Computed values

## NbMo2O6 (P42/mnm)
DFT-LDA results
theoretical band gap: 0.00 eV

## tetragonal Ag8Cd (I4/mmm, No. 139)
HSE results
theoretical band gap: 0.00 eV

## Nb2MoO8 (Cmm2), -1.2% uniaxial strain along [010]
HSE results
theoretical band gap: 2.68 eV

## orthorhombic SnSeTe (I212121, No. 24)
optB86b-vdW results
theoretical band gap: 1.13 eV

## triclinic CsGeTaS5 (P-1, No. 2), +2.4% biaxial strain in the (001) plane
SOGGA11 results
theoretical band gap: 1.36 eV
measured: unstrained CsGeTaS5 (triclinic): band gap 1.99 eV

## cubic CuCl (F-43m, No. 216), on the lattice of CuBr
GFN1-xTB (tight binding) results
theoretical band gap: 1.68 eV
measured: unstrained CuCl (F-43m): band gap 3.3 eV

## tetragonal Pb3MgS4 (P4/mmm, No. 123)
SCAN results
theoretical band gap: 0.60 eV

## cubic K2LiGaF6 (Fm-3m, No. 225), at 5 GPa
HSE results
theoretical band gap: 9.29 eV